DFT-HSE06 run on zincblende cadmium monosulfide, P replacing S (P_{S}) finished: shortest P–S separation, defect charge +2 = 2.11 Å, distance of the P atom from the lattice site, charge +2 = 1.11 Å, shortest P–S separation, defect charge +1 = 2.21 Å, distance of the P atom from the lattice site, charge +1 = 0.70 Å, shortest P–Cd separation, defect charge 0 = 2.51 Å, distance of the P atom from the lattice site, charge 0 = 0.06 Å